pristine fcc Cu, pulled perpendicular to (513) at 0 K, transverse strains and shear held at zero, in the smallest cell, which rules out slip by r2SCAN → mean lateral stress at the peak normal stress (tension positive) 16.3 GPa